DFT results

We ran HSE06 band edges on the r2SCAN+rVV10 line-up on a shorted capacitor of wurtzite AlN (0001) between Re(0001) electrodes (8 cation planes thick, hcp Re strained to fit the film, abrupt single-domain model) (remark: this method missed its lab check) and found that its electron Schottky barrier height with polarization pointing away from the interface is 2.68 eV, its Schottky barrier for electrons Φ_Bn (P toward the contact) is 2.93 eV, its hole Schottky barrier height with polarization pointing away from the interface is 3.00 eV and its φ_Bp at the interface where P points from the film into the electrode is 2.75 eV.

When a T-phase (P4mm) BaTiO3 (001) layer between two grounded Pt (001) contacts (film: 17 cation layers, termination: TiO2, biaxial strain: -1%, electrodes: Pt (fcc) strained to the film, model: abrupt single-domain) is calculated with PBEsol with a finer k-mesh on r2SCAN+rVV10 geometries (remark: the same calculation in HSE06 missed its lab check; sensitive to the k-mesh; carriers spilled into the film in r2SCAN+rVV10, so barriers and fields reflect a pinned band edge, not the interface), the electron Schottky barrier height with polarization pointing away from the interface is 0.37 eV, the Schottky barrier for electrons Φ_Bn (P toward the contact) is -0.20 eV, the hole Schottky barrier height with polarization pointing away from the interface is 1.46 eV and the φ_Bp at the interface where P points from the film into the electrode is 2.03 eV.

When a parallel-plate capacitor of wurtzite-type Al0.67Sc0.33N(0001) with both Pt(111) plates grounded (8 cation planes thick, ordered alloy with zigzag chains of the rarer cation, fcc Pt strained to fit the film, abrupt single-domain model, with 1/3 H added for each outermost cation at its top interface, polarized toward the top interface) is calculated with RPBE on r2SCAN+rVV10 geometries (remark: the same calculation in HSE06 missed its lab check), the electron Schottky barrier height with polarization pointing away from the interface is 1.67 eV, the Schottky barrier for electrons Φ_Bn (P toward the contact) is 1.91 eV, the hole Schottky barrier height with polarization pointing away from the interface is 1.33 eV and the φ_Bp at the interface where P points from the film into the electrode is 1.09 eV.

We ran PBEsol on r2SCAN+rVV10 geometries on a short-circuited TiN(111)/Hf0.5Zr0.5O2(100)/TiN(111) heterostructure with Ti-terminated TiN and with Hf0.5Zr0.5O2 in the tetragonal P42/nmc phase (8 cation planes thick, ordered alloy, clamped to the polar phase's lattice, pseudocubic indices, fourfold axis in the plane along the polar phase's long axis, rock-salt TiN strained to fit the film, abrupt single-domain model) (remark: the same calculation in HSE06 missed its lab check) and found that its electron barrier height averaged over both interfaces is 0.47 eV and its mean VBO of the two electrode interfaces (E_F − E_V) is 3.79 eV.

We ran HSE06 band edges on the r2SCAN+rVV10 line-up on a parallel-plate capacitor of wurtzite-type Al0.67Sc0.33N(0001) with both Al(111) plates grounded (8 cation planes thick, ordered alloy with zigzag chains of the rarer cation, fcc Al strained to fit the film, abrupt single-domain model, with 1/3 N removed and 1/3 O added for each outermost cation at its top interface, polarized away from the top interface) (remark: this method missed its lab check) and found that its electron Schottky barrier height with polarization pointing away from the interface is 1.19 eV, its Schottky barrier for electrons Φ_Bn (P toward the contact) is 1.46 eV, its hole Schottky barrier height with polarization pointing away from the interface is 3.05 eV and its φ_Bp at the interface where P points from the film into the electrode is 2.78 eV.

When a shorted FeCAP made of (001)-oriented Pca21 Hf0.5Zr0.5O2 and W(110) electrodes (t = 8 cation layers, ordered alloy, bcc W strained to film, monodomain, abrupt interfaces, P = 0 for cubic fluorite, +1/6 O per outermost cation at top interface, P up (toward top)) is calculated with PBEsol on r2SCAN+rVV10 geometries (remark: the same calculation in HSE06 missed its lab check), the electron Schottky barrier height with polarization pointing away from the interface is 1.37 eV, the Schottky barrier for electrons Φ_Bn (P toward the contact) is 1.60 eV, the hole Schottky barrier height with polarization pointing away from the interface is 2.68 eV and the φ_Bp at the interface where P points from the film into the electrode is 2.44 eV.

We ran PBEsol with a finer k-mesh on r2SCAN+rVV10 geometries on a SrRuO3/t-PbTiO3 (P4mm)/SrRuO3 (001) junction with RuO2-terminated electrodes at zero bias (short circuit) (17 cation layers, PbO-terminated, -3% biaxial strain, cubic perovskite SrRuO3 strained to match the film, abrupt interfaces, single domain) (remark: the same calculation in HSE06 missed its lab check; sensitive to spin; carriers spilled into the film in r2SCAN+rVV10, so barriers and fields reflect a pinned band edge, not the interface) and found that its electron Schottky barrier height with polarization pointing away from the interface is 1.36 eV, its Schottky barrier for electrons Φ_Bn (P toward the contact) is -0.24 eV, its hole Schottky barrier height with polarization pointing away from the interface is 0.34 eV and its φ_Bp at the interface where P points from the film into the electrode is 1.94 eV.

When a wurtzite Al0.67Sc0.33N(0001) capacitor with Ru(0001) electrodes under short-circuit boundary conditions (film thickness 6 cation layers, ordered zigzag chains of the minor cation, hcp Ru constrained to the film's in-plane lattice, abrupt junctions, one domain) is calculated with PBEsol on r2SCAN+rVV10 geometries (remark: the same calculation in HSE06 missed its lab check; the film is so thin that its interfaces distort its middle), the electron Schottky barrier height with polarization pointing away from the interface is 0.99 eV, the Schottky barrier for electrons Φ_Bn (P toward the contact) is 1.48 eV, the hole Schottky barrier height with polarization pointing away from the interface is 1.76 eV and the φ_Bp at the interface where P points from the film into the electrode is 1.27 eV.